At the SevenNet-l3i5 (machine-learned potential) level, TiCrN<sub>2</sub> (P4/mmm) shows an enthalpy of formation of -1.09 eV/atom.
According to GGA-PBEsol, MgLa<sub>4</sub>P<sub>4</sub>O (P-43m) has an enthalpy of formation of -1.55 eV/atom.